compound  space group  system  functional  average nearest-neighbor distance ⟨d_NN⟩ [angstrom]  shortest Zn–X distance (X in the first shell) [angstrom]  maximum first-shell Zn–neighbour separation r_max [angstrom]
rhombohedral Ga2O6SnZn  R3  +3% [11-20] uniaxial strain, lateral dimensions fixed  HSE06  1.964  2.041  2.315